Computed values

We ran Stillinger-Weber (force field) on Hg3S2Te (No. 156) and found that its C44 is 17.67 GPa, its VRH Poisson's ratio is 0.357, its polycrystalline P-wave velocity is 3.154 km/s, its polycrystalline transverse sound velocity is 1.486 km/s and its elastic-constant Debye temperature TD is 164.7 K.
When NiAs-type TiAs (P63/mmc) (+1.6% biaxial strain in the (0001) plane) is calculated with PET-MAD-S 1.6 (machine-learned potential) (remark: without LO-TO splitting), the ω_max(Γ) is 254 cm^-1.
When TiMoN (No. 74) is calculated with GGA-PBE, the total energy with respect to the I-4m2-ordered phase is -11.56 meV per atom.
We ran GGA-PBEsol on HfTiZr2O8 (No. 121) (+2% biaxial strain in the (100) plane) and found that its lattice constant c is 10.55 angstrom, its crystallographic density Dx is 6.679 g cm⁻³, its mean NN distance is 1.979 angstrom, its minimum first-shell distance around Ti is 1.856 angstrom, its maximum distance from Ti to its first-shell neighbors is 1.856 angstrom and its ε⊥ (normal to the (100) plane) is -1.294 %.
When Hf2ZrSiO8 (R3m) is calculated with GGA-PBE, the formation energy per atom is -2.87 eV per atom.
When Hf4TiO10 (No. 12) is calculated with r²SCAN (remark: doubtful: it includes the strain energy of another functional's geometry), the formation energy per atom is -3.67 eV per atom.
When InGaSbAs (No. 160) is calculated with PET-OMat-S (machine-learned potential), the formation energy per atom is -0.20 eV per atom.
We ran GGA-PBEsol on hcp Fe (P63/mmc) (+1% biaxial strain in the (0001) plane) and found that its softest optical mode frequency at q = 0 (negative if unstable) is 244.3 cm^-1.
We ran Tersoff (force field) on alpha-beryllium monoxide (+2.4% biaxial strain in the (10-10) plane, other dimensions held) and found that its strain energy per atom is 13.80 meV per atom and its mean in-plane stress (negative in compression) is 11.84 GPa.
When AuTlO2 (No. 166) is calculated with PET-OMat-S (machine-learned potential), the volume per atom is 15.1 Å3/atom.
We ran PET-OMAD-S+D3(BJ) (machine-learned potential) on In5Al2SbAs6 (Imm2) (remark: without LO-TO splitting) and found that its ω_max(Γ) is 350 cm^-1.
When GaAlB2N4 (No. 156) is calculated with HSE06@PBE, the calculated band-gap energy is 1.32 eV.
When Cd4Zn2S3Se3 (No. 156) is calculated with PET-OMAD-S (machine-learned potential), the softest optical mode frequency at q = 0 (negative if unstable) is 24.08 cm^-1.
We ran r²SCAN on Zn3SSe2 (No. 164) (at 3 GPa) and found that its calculated band-gap energy is 0.00 eV.
We ran GGA-PBE on spinel zinc manganese oxide (+2.4% uniaxial strain along [001], other dimensions held) (remark: not the ground state) and found that its magnetization M is 1.14 μB per atom.
When Ba2HfZrO6 (Fm-3m) (+1% biaxial strain in the (001) plane) is calculated with DFT-LDA, the calculated smallest valence-to-conduction band gap at the same k-point is 3.164 eV.
We ran SCAN on Sr2ZrRuO6 (I4/m) (remark: doubtful: it includes the strain energy of another functional's geometry) and found that its formation energy per atom is -2.85 eV per atom.
When zirconium orthogermanate (ZrGeO4) (No. 125) is calculated with SevenNet-0 (machine-learned potential), the formation energy per atom is -2.50 eV per atom.
When KLaHf2O6 (I-42m) is calculated with r²SCAN (remark: doubtful), the electron effective mass m* is 2.07 m_0.
Experiment gives Co0.5Ni0.5 (alloy, fcc, Fm-3m) a saturation moment per atom of 1.173 μB (298 K). When CoNi (No. 194) is calculated with GGA-PBEsol, the magnetization M is 1.15 μB per atom.
When Hf4CoIr3Sb4 (P-43m) is calculated with DFT-LDA (remark: without LO-TO splitting), the ω_max(Γ) is 237 cm^-1.
We ran SCAN on Ir2GeSi (No. 31) (remark: doubtful: it includes the strain energy of another functional's geometry) and found that its formation energy per atom is -0.55 eV per atom.
When GaAlPSb (Pmm2) is calculated with GGA-PBEsol, the calculated smallest valence-to-conduction band gap at the same k-point is 0.316 eV.
When Nb2CN (No. 227) is calculated with vdW-DF (remark: doubtful: it includes the strain energy of another functional's geometry), the total energy with respect to the R-3m-ordered phase is 6.481 meV per atom.